Computed values

Formula, Symmetry, Method, Remark, Result
BeAg2GeS4, "I-42m, tetragonal", PET-OMAD-S (machine-learned potential), -, "C44 40.60 GPa; Poisson's ratio (Voigt–Reuss–Hill average) 0.325; speed of sound (longitudinal, polycrystalline) 4.947 km/s; transverse wave speed cT in a polycrystalline solid 2.519 km/s; Debye characteristic temperature from elastic data 313.8 K"
TaIr, "P4/mmm, tetragonal", PET-OMAD-S (machine-learned potential), -, "C44 126.0 GPa; Poisson's ratio (Voigt–Reuss–Hill average) 0.330; speed of sound (longitudinal, polycrystalline) 4.609 km/s; transverse wave speed cT in a polycrystalline solid 2.325 km/s; Debye characteristic temperature from elastic data 310.5 K"
NiGaSb, "R-3m, rhombohedral", PET-OMat-S (machine-learned potential), -, "C44 26.14 GPa; Poisson's ratio (Voigt–Reuss–Hill average) 0.387; speed of sound (longitudinal, polycrystalline) 3.952 km/s; transverse wave speed cT in a polycrystalline solid 1.694 km/s; Debye characteristic temperature from elastic data 215.8 K"
Al6P2AsSb3, "P3m1, trigonal", PET-OMAD-S (machine-learned potential), -, "C44 26.92 GPa; Poisson's ratio (Voigt–Reuss–Hill average) 0.288; calculated Vickers hardness (empirical relation) 4.605 GPa; speed of sound (longitudinal, polycrystalline) 5.275 km/s; transverse wave speed cT in a polycrystalline solid 2.877 km/s; Debye characteristic temperature from elastic data 327.0 K"
Hg4SSe2Te, "P-4m2, tetragonal", PET-OMat-S (machine-learned potential), -, "C44 20.56 GPa; Poisson's ratio (Voigt–Reuss–Hill average) 0.345; speed of sound (longitudinal, polycrystalline) 2.792 km/s; transverse wave speed cT in a polycrystalline solid 1.357 km/s; Debye characteristic temperature from elastic data 144.1 K"
Ti2NiPt, "P4mm, tetragonal", PET-OMat-S (machine-learned potential), -, C44 63.98 GPa; Poisson's ratio (Voigt–Reuss–Hill average) 0.332
YPd2As2, P-3m1, PET-OMat-S (machine-learned potential), -, "C44 13.11 GPa; Poisson's ratio (Voigt–Reuss–Hill average) 0.394; speed of sound (longitudinal, polycrystalline) 4.030 km/s; transverse wave speed cT in a polycrystalline solid 1.684 km/s; Debye characteristic temperature from elastic data 208.6 K"
B5P3AsSb, "R3m, rhombohedral", MACE-MPA-0 (machine-learned potential), -, "C44 66.32 GPa; Poisson's ratio (Voigt–Reuss–Hill average) 0.289; calculated Vickers hardness (empirical relation) 11.11 GPa; speed of sound (longitudinal, polycrystalline) 7.649 km/s; transverse wave speed cT in a polycrystalline solid 4.164 km/s; Debye characteristic temperature from elastic data 581.6 K"
CaZn4, "I4/mmm, tetragonal", PET-MAD-S 1.6 (machine-learned potential), doubtful: it relaxed to a cell whose proportions differ from the given one's by over 8%, "C44 31.15 GPa; Poisson's ratio (Voigt–Reuss–Hill average) 0.305; speed of sound (longitudinal, polycrystalline) 4.066 km/s; transverse wave speed cT in a polycrystalline solid 2.152 km/s; Debye characteristic temperature from elastic data 271.3 K"
Cd2SePo, "I-42d, tetragonal", DFT (PBEsol), -, "C44 17.96 GPa; maximum phonon frequency at Γ (simulation cell) 178.8 cm-1; Poisson's ratio (Voigt–Reuss–Hill average) 0.366; speed of sound (longitudinal, polycrystalline) 3.025 km/s; transverse wave speed cT in a polycrystalline solid 1.391 km/s; Debye characteristic temperature from elastic data 146.3 K"
MgY2Sc, "P4/mmm, tetragonal", PET-MAD-S 1.6 (machine-learned potential), -, "C44 38.86 GPa; Poisson's ratio (Voigt–Reuss–Hill average) 0.336; speed of sound (longitudinal, polycrystalline) 4.023 km/s; transverse wave speed cT in a polycrystalline solid 2.000 km/s; Debye characteristic temperature from elastic data 218.4 K"
Au4TeSe5, I4/m, SevenNet-l3i5 (machine-learned potential), -, "C44 11.84 GPa; Poisson's ratio (Voigt–Reuss–Hill average) 0.372; speed of sound (longitudinal, polycrystalline) 2.737 km/s; transverse wave speed cT in a polycrystalline solid 1.237 km/s; Debye characteristic temperature from elastic data 145.7 K"